DFT results

When I at a vacancy trap site in Al [Fm3̄m] (I next to 12 Al) is calculated with PBEsol on rescaled r2SCAN geometries (remark: not checked against measurements; the small cell strains the interstitial, raising its energy), the binding energy E_b between the vacancy and the I interstitial (zero-point vibrations omitted, positive if binding is favourable) is 3.60 eV and the zero-point-corrected vacancy binding energy E_bind of interstitial I (ZPE from r2SCAN, positive when binding is favorable) is 3.60 eV. When I bound to the Al vacancy in RuAl intermetallic [Pm3̄m] (I next to 8 Ru and 6 Al) is calculated with r2SCAN+rVV10 on rescaled r2SCAN geometries (remark: not checked against measurements; the lowest interstitial has a host atom off its site, which may take a high barrier to reach; the small cell strains the interstitial, raising its energy; the lone vacancy reconstructs, with one Ru atom moved from its own site to a site of Al), the binding energy E_b between the vacancy and the I interstitial (zero-point vibrations omitted, positive if binding is favourable) is 8.96 eV and the zero-point-corrected vacancy binding energy E_bind of interstitial I (ZPE from r2SCAN, positive when binding is favorable) is 8.96 eV.